low quartz (SiO₂) was studied in PW91, where its total energy with respect to the P41212 structure equals 8.97 meV per atom.

beta-SnF2 [P212121] was studied in r²SCAN (remark: doubtful: it includes the strain energy of another functional's geometry), where its total energy with respect to the P41212 structure equals 0.09 meV per atom.

Within r²SCAN, CO₂ [P3₁21] (remark: doubtful: it includes the strain energy of another functional's geometry) is found to have a total energy with respect to the P41212 structure of 86.47 meV per atom.